Calculated properties

At the r2SCAN level, an interstitial O2 molecule in amorphous In-Ga-Zn oxide (In:Ga:Zn = 3:1:1) (at a site beside a void where it rests at charge 0 as a triplet O2 molecule, with O bonded to no metal, and O bonded to no metal) (remark: a learned potential made the glass; not checked against measurements, and a related check on crystals missed; one site in one model; includes a lasting rearrangement of the glass) shows a transition level (0/−2) below Ec of 0.01 eV. At the DD-PBE0 level, substitutional F at the O site in a-InGaZnO with In:Ga:Zn = 1:3:6 (where the removed O had bonds to Ga (1.85 Å), Zn (1.96 and 2.05 Å) and In (2.63 Å)) (remark: a learned potential made the glass; not checked against measurements; one site in one model) shows a transition level (+1/−1) below Ec of 0.00 eV. At the HSE06 (relaxed in HSE06) level, a single O₂ molecule in an interstitial position in amorphous 2:1 In-Zn oxide (void-adjacent site whose q = 0 configuration is triplet O₂ with neither O metal-bound) (remark: a learned potential made the glass; not checked against measurements, and a related check on crystals missed; one site in one model) shows a transition level (0/−2) below Ec of 0.53 eV, an acceptor level (0/−1) below Ec of 0.83 eV and a double acceptor level (−1/−2) below Ec of 0.24 eV. According to HSE06, a self-trapped hole center in the peroxide configuration (q = +2) in amorphous In-Ga-Zn oxide (5:1:6 cation ratio) (on atoms within a few Å of an O site at the top of the valence band, originally bonded to Ga at 1.88 Å, Zn at 2.00 Å, In at 2.15 Å, Zn at 2.17 Å) (remark: a learned potential made the glass; not checked against measurements, and a related check on crystals missed; one site in one model; includes a lasting rearrangement of the glass) has a transition level (+2/0) below Ec of 1.31 eV and a transition level (+2/0) above Ev of 0.85 eV. According to HSE06, F on O's site in amorphous In-Ga-Zn oxide (In:Ga:Zn = 2:1:1) (at an O site originally bonded to Ga at 1.86 Å, Ga at 1.88 Å, Zn at 2.10 Å, In at 2.14 Å) (remark: a learned potential made the glass; not checked against measurements; one site in one model; in a larger cell the conduction band may take its electrons; includes a lasting rearrangement of the glass) has a transition level (+1/−1) below Ec of -1.49 eV. At the DD-PBE0 level, interstitial O in amorphous InGaZnO4 of low density (5.24 g/cm³) (at a site where it rests at charge 0 as a peroxide ion, with O bonded to Zn at 1.96 Å, Zn at 2.10 Å, In at 2.23 Å, and O bonded to Zn at 2.01 Å, In at 2.32 Å) (remark: a learned potential made the glass; not checked against measurements, and a related check on crystals missed; one site in one model) shows a transition level (0/−2) below Ec of 1.46 eV and a transition level (0/−2) above Ev of 2.45 eV. According to HISS, N on O's site in amorphous In-Ga-Zn oxide (In:Ga:Zn = 2:1:3) (at an O site originally bonded to Ga at 1.86 Å, Zn at 1.99 Å, Zn at 2.07 Å, In at 2.24 Å) (remark: a learned potential made the glass; not checked against measurements, and a related check on crystals missed; one site in one model) has a transition level (+1/−1) below Ec of 1.67 eV and a transition level (+1/−1) above Ev of 1.48 eV. According to r2SCAN, interstitial O in amorphous Ga-Zn-O with an Ga/Zn atomic ratio of 2/1 (peroxo site (q = 0 geometry), O(1)–Ga 1.85/1.97 Å, O(2)–Zn 2.03 Å, O(2)–Ga 2.13 Å) (remark: a learned potential made the glass; not checked against measurements, and a related check on crystals missed; a single hole may be bound too weakly; one site in one model) has an acceptor level (0/−1) below Ec of 0.87 eV, a double acceptor level (−1/−2) below Ec of 1.62 eV, an acceptor level (0/−1) above Ev of 0.76 eV and a double acceptor level (−1/−2) above Ev of 0.01 eV.